First-principles data

InGa2B2As5 in R3m, no. 160; PBEsol; formation energy 0.09 eV per atom
Pd2AuZn6 in P-62m, no. 189; vdW-DF3-opt2; formation energy -0.28 eV per atom
YAlTe3 in P2_1/m, no. 11; PBEsol; formation energy -0.84 eV per atom
CdAlSbS in R3m; PBEsol; formation energy -0.41 eV per atom
Mg2Ge2P3Bi in C2, no. 5; PBEsol; formation energy -0.17 eV per atom
CaScSe2 in R-3m, no. 166; r2SCAN; formation energy -2.04 eV per atom
ordered Ga0.75Al0.25As0.25P0.75 in Pmm2, no. 25; PBEsol; formation energy -0.42 eV per atom
MgAuAl in Cmcm; LDA (remark: doubtful: it includes the strain energy of another functional's geometry); formation energy -0.48 eV per atom
Ni4Sn5Ge3 in P-43m; HSE06; formation energy -0.14 eV per atom
Al3NP2 in P63mc; PET-MAD-S 1.6 (machine-learned potential); formation energy -0.71 eV per atom
V5MoN6 in P-62m, no. 189; BEEF-vdW; formation energy -0.99 eV per atom
ordered PbSe0.6Te0.4 in C2/m, no. 12; PBEsol; formation energy -0.46 eV per atom